Calculations on Mn2Cu2N (space group P4/mmm) with DFT-r2SCAN yield a density of electronic states g(E) within roughly 0.2 eV on either side of the Fermi level of 0.521 states/eV per atom, a spin polarisation of the electronic states near the Fermi level of -67.81 % and a largest atomic spin magnetic moment of 3.886 μ_B. Calculations on rhombohedral Fe₃Co₂Ga₃ (space group R3m, no. 160) (pressurized to 3 GPa) with DFT-PBEsol yield a density of electronic states g(E) within roughly 0.2 eV on either side of the Fermi level of 0.928 states/eV per atom and a largest atomic spin magnetic moment of 2.547 μ_B. With N12, we obtain for Cr5Si (space group Cmmm) (at 5 GPa) a density of electronic states g(E) within roughly 0.2 eV on either side of the Fermi level of 0.735 states/eV per atom, a spin polarisation of the electronic states near the Fermi level of -10.33 % and a largest atomic spin magnetic moment of 0.858 μ_B. Calculations on tetragonal W₃Si₂ (space group P4/mbm, no. 127) ((001) biaxial strain, ε∥ = +2%, ε⊥ = 0) with r²SCAN-L yield a density of electronic states g(E) within roughly 0.2 eV on either side of the Fermi level of 0.539 states/eV per atom. Calculations on tetragonal CdSnTe₂ (space group P4/mmm, no. 123) (with the lattice vectors of PbSnTe₂) with DFT (LDA) yield a density of electronic states g(E) within roughly 0.2 eV on either side of the Fermi level of 0.261 states/eV per atom, an average Fermi velocity of 6.079 10⁵ m/s, a shear modulus (VRH average) of 20.73 GPa, a Young's modulus E in the Hill approximation of 50.90 GPa, a C11 of 58.19 GPa and a C12 of 24.33 GPa. Calculations on Cr2CoGe (space group F-43m) with WC (remark: doubtful) yield a density of electronic states g(E) within roughly 0.2 eV on either side of the Fermi level of 0.968 states/eV per atom, an average Fermi velocity of 1.584 10⁵ m/s, a spin polarisation of the electronic states near the Fermi level of 86.59 % and a largest atomic spin magnetic moment of 1.563 μ_B. Calculations on Sc2SbS (space group R-3m) with MGGAC yield a density of electronic states g(E) within roughly 0.2 eV on either side of the Fermi level of 0.438 states/eV per atom and an average Fermi velocity of 4.970 10⁵ m/s. With DFT-HSE06, we obtain for monoclinic Ti₄PAsSb₂ (space group P2/m, no. 10) a density of electronic states g(E) within roughly 0.2 eV on either side of the Fermi level of 0.429 states/eV per atom. Calculations on ZrTiSn2Se2 (space group P4mm) (at 3 GPa) with DFT-PBEsol yield a density of electronic states g(E) within roughly 0.2 eV on either side of the Fermi level of 0.394 states/eV per atom. Calculations on tetragonal Ti₂WB₂ (space group P4/mbm, no. 127) with DFT-HSE06 yield a density of electronic states g(E) within roughly 0.2 eV on either side of the Fermi level of 0.329 states/eV per atom, a shear modulus (VRH average) of 190.1 GPa, a Young's modulus E in the Hill approximation of 455.5 GPa, a C11 of 529.6 GPa, a C12 of 131.3 GPa and a C13 of 126.0 GPa. Calculations on Fe6GaGe2 (space group P-62m) with DFT (LDA) yield a density of electronic states g(E) within roughly 0.2 eV on either side of the Fermi level of 0.998 states/eV per atom, a spin polarisation of the electronic states near the Fermi level of -23.82 % and a largest atomic spin magnetic moment of 1.878 μ_B. With DFT (LDA), we obtain for tetragonal Zr₂TaMn₃ (space group P4/mmm, no. 123) (+1.6% uniaxial deformation along [001]) a density of electronic states g(E) within roughly 0.2 eV on either side of the Fermi level of 0.975 states/eV per atom and a largest atomic spin magnetic moment of 0.000 μ_B. Calculations on tetragonal WRhNi₂ (space group P4/mmm, no. 123) (with the lattice vectors of TaRhNi₂) with r²SCAN+rVV10 yield a density of electronic states g(E) within roughly 0.2 eV on either side of the Fermi level of 0.864 states/eV per atom, an average Fermi velocity of 2.737 10⁵ m/s, a spin polarisation of the electronic states near the Fermi level of 32.14 % and a largest atomic spin magnetic moment of 0.420 μ_B. Calculations on orthorhombic Ta₅Sb (space group Cmmm, no. 65) with WC yield a density of electronic states g(E) within roughly 0.2 eV on either side of the Fermi level of 0.752 states/eV per atom. With DFT-PBEsol, we obtain for trigonal Pt₂Al₃ (space group P3̄m1, no. 164) (+2.25% shear deformation between [0001] and [11̄00]) a density of electronic states g(E) within roughly 0.2 eV on either side of the Fermi level of 0.174 states/eV per atom, an energy difference ΔE with respect to the unstrained lattice of 2.061 meV/atom and a τ of 1.861 GPa. Calculations on trigonal CoPtIr₂Si₅ (space group P3m1, no. 156) with HSEsol yield a density of electronic states g(E) within roughly 0.2 eV on either side of the Fermi level of 0.304 states/eV per atom. With HISS, we obtain for tetragonal TiNb₂In (space group P4₂/mmc, no. 131) a density of electronic states g(E) within roughly 0.2 eV on either side of the Fermi level of 0.889 states/eV per atom. With DFT-PBEsol, we obtain for tetragonal Ba₂TiRuO₆ (space group P4/mmm, no. 123) a density of electronic states g(E) within roughly 0.2 eV on either side of the Fermi level of 0.399 states/eV per atom, a shear modulus (VRH average) of 102.6 GPa, a Young's modulus E in the Hill approximation of 259.9 GPa, a C11 of 303.2 GPa, a C12 of 150.6 GPa and a C13 of 109.3 GPa. Calculations on Fe4CoAl5 (space group P4/mmm) with DFT-PBEsol yield a density of electronic states g(E) within roughly 0.2 eV on either side of the Fermi level of 0.923 states/eV per atom, a spin polarisation of the electronic states near the Fermi level of -66.89 %, a largest atomic spin magnetic moment of 0.712 μ_B, a magnetocrystalline anisotropy energy (MAE, easy axis positive) of 0.006 meV/atom, a uniaxial magnetocrystalline anisotropy constant Ku (positive for easy axis) of 0.079 MJ/m³ and a μ_orb of the most magnetic element of 0.041 μ_B. Calculations on hexagonal nickel disulphide (NiS₂) (space group P6₃mc, no. 186) (-1.2% uniaxial deformation along [112̄0]) with optB86b-vdW yield a density of electronic states g(E) within roughly 0.2 eV on either side of the Fermi level of 0.360 states/eV per atom. With DFT-HSE06, we obtain for In3Ag2Co2Sb3 (space group P3m1) (at 2 GPa) a density of electronic states g(E) within roughly 0.2 eV on either side of the Fermi level of 0.359 states/eV per atom. Calculations on monoclinic tungsten diarsenide (WAs₂) (space group C2/m, no. 12) (biaxial ε∥ = +1.6%, (001) plane) with DFT (LDA) yield a density of electronic states g(E) within roughly 0.2 eV on either side of the Fermi level of 0.442 states/eV per atom. Calculations on Ga3PBiSb (space group P3m1) with DFT-PBEsol yield a density of electronic states g(E) within roughly 0.2 eV on either side of the Fermi level of 0.108 states/eV per atom. With HSE12s, we obtain for AuCu2Ag (space group P4/mmm) a density of electronic states g(E) within roughly 0.2 eV on either side of the Fermi level of 0.221 states/eV per atom, an average Fermi velocity of 10.34 10⁵ m/s, a shear modulus (VRH average) of 29.67 GPa, a Young's modulus E in the Hill approximation of 81.76 GPa, a C11 of 150.2 GPa and a C12 of 80.27 GPa.